Calculations on Mo$_{3}$Ru$_{2}$Cu (P4/mmm, #123) with rev-vdW-DF2 yield a near-Fermi-level density of states (DOS, window half-width ≈ 0.2 eV) of 0.943 states/eV per atom.
With PBEsol, we obtain for Ir4Ni (R-3m) (-3% biaxial strain in the (0001) plane) a near-Fermi-level density of states (DOS, window half-width ≈ 0.2 eV) of 1.149 states/eV per atom, a strain energy E$_{s}$ of 66.07 meV per atom and an average of the two in-plane principal stresses (tension taken as positive) of -28.11 GPa.
With HSE06, we obtain for Ba$_{2}$SrAg (P4mm, #99) (at the lattice parameters of Ba$_{2}$SrZn) a near-Fermi-level density of states (DOS, window half-width ≈ 0.2 eV) of 1.003 states/eV per atom and an avg. Fermi velocity v$_{F}$ of 2.802 10⁵ m/s.
Calculations on Ni$_{2}$Ge (P6$_{3}$/mmc, #194) (+0.5% (11-20) biaxial strain) with r2SCAN+rVV10 yield a near-Fermi-level density of states (DOS, window half-width ≈ 0.2 eV) of 0.582 states/eV per atom, a strain energy E$_{s}$ of 0.497 meV per atom and an average of the two in-plane principal stresses (tension taken as positive) of 1.226 GPa.
With TPSS, we obtain for TiMoCu$_{2}$Ge$_{4}$ (P4mm, #99) a near-Fermi-level density of states (DOS, window half-width ≈ 0.2 eV) of 0.317 states/eV per atom.
Calculations on TaFePtPd (I-4m2) (+2% biaxial strain in the (001) plane, other dimensions held) with MS1 yield a near-Fermi-level density of states (DOS, window half-width ≈ 0.2 eV) of 0.496 states/eV per atom, an avg. Fermi velocity v$_{F}$ of 3.881 10⁵ m/s, a spin polarization around the Fermi energy of -33.26 %, a maximum spin magnetic moment on a single atom of 2.311 μB, a strain energy E$_{s}$ of 17.91 meV per atom and an average of the two in-plane principal stresses (tension taken as positive) of 9.515 GPa.
Calculations on Hf$_{2}$TiMnAl$_{3}$ (P6mm, #183) (+1% uniaxial strain parallel to [11-20]) with r²SCAN (remark: doubtful) yield a near-Fermi-level density of states (DOS, window half-width ≈ 0.2 eV) of 0.461 states/eV per atom, a spin polarization around the Fermi energy of 38.11 %, a maximum spin magnetic moment on a single atom of 3.427 μB, a strain energy E$_{s}$ of 0.934 meV per atom and a uniaxial normal stress (compression negative) of 1.724 GPa.
With HSE06, we obtain for BaMnAs (P4/nmm, #129) (remark: doubtful: it relaxed to a cell whose proportions differ from the given one's by over 8%) a near-Fermi-level density of states (DOS, window half-width ≈ 0.2 eV) of 0.200 states/eV per atom, a spin polarization around the Fermi energy of -63.74 %, an arithmetic mean of the Voigt and Reuss shear moduli of 15.81 GPa, a Young's modulus E in the Hill approximation of 39.17 GPa, a single-crystal elastic constant C11 of 83.60 GPa and a single-crystal elastic constant C12 of 14.18 GPa.
Calculations on Y$_{4}$AgAl$_{3}$ (Pmmm, #47) with SOGGA yield a near-Fermi-level density of states (DOS, window half-width ≈ 0.2 eV) of 0.644 states/eV per atom.
With LDA, we obtain for ZrSn2Se6 (C2/m) (on the lattice of ZrSn2S6) a near-Fermi-level density of states (DOS, window half-width ≈ 0.2 eV) of 0.193 states/eV per atom.
Calculations on Sc$_{2}$SnP (Cmcm, #63) (at the lattice parameters of Sc$_{2}$GaP) with PBEsol yield a near-Fermi-level density of states (DOS, window half-width ≈ 0.2 eV) of 0.416 states/eV per atom.
With HISS, we obtain for Ta$_{6}$MoRh (Cmmm, #65) a near-Fermi-level density of states (DOS, window half-width ≈ 0.2 eV) of 0.590 states/eV per atom.
Calculations on Ti$_{4}$NiPd (Cmmm, #65) with OFR2 yield a near-Fermi-level density of states (DOS, window half-width ≈ 0.2 eV) of 0.658 states/eV per atom.
With r²SCAN, we obtain for NbTiMo$_{4}$ (Cmm2, #35) a near-Fermi-level density of states (DOS, window half-width ≈ 0.2 eV) of 0.786 states/eV per atom, a Drude plasma energy ħω_p averaged over directions of 6.430 eV and a product of resistivity and electron mean free path, averaged over directions of 7.540 10⁻¹⁶ Ω m².
With optB88-vdW, we obtain for Ti$_{3}$Ir$_{2}$NiAl$_{3}$ (P-62m, #189) (+4.5% (0001) biaxial strain) a near-Fermi-level density of states (DOS, window half-width ≈ 0.2 eV) of 0.627 states/eV per atom, a strain energy E$_{s}$ of 53.37 meV per atom and an average of the two in-plane principal stresses (tension taken as positive) of 11.42 GPa.
With PBEsol+SOC, we obtain for omega-phase Ti a near-Fermi-level density of states (DOS, window half-width ≈ 0.2 eV) of 1.010 states/eV per atom and an avg. Fermi velocity v$_{F}$ of 2.178 10⁵ m/s.